Simulation summary

monoclinic ordered Ga0.25Al0.75P0.25As0.75 (Cm), (010) biaxial strain, ε∥ = -1.5%, ε⊥ = 0
functional: r2SCAN
mean distance to the nearest neighbour: 2.388 Å
shortest distance from P to its first shell of neighbours: 2.352 Å
longest distance from P to its first shell of neighbours: 2.381 Å

cubic PtCo2Nb (Fm-3m)
functional: r2SCAN
density of states within about 0.2 eV of the Fermi level: 0.862 states/eV per atom
mean Fermi velocity: 3.631 10⁵ m/s
spin polarisation near the Fermi level: -19.45 %
largest spin moment on one atom: 1.844 μB

trigonal Mo2C (P-3m1)
functional: revTPSS
calculated band gap: 0.00 eV
measured: Mo2C (hexagonal, L'3 type, P63/mmc): band gap 0 eV (a metal, no gap)

trigonal La2Ag2SiZn (P3m1)
functional: HSE03
calculated band gap: 0.00 eV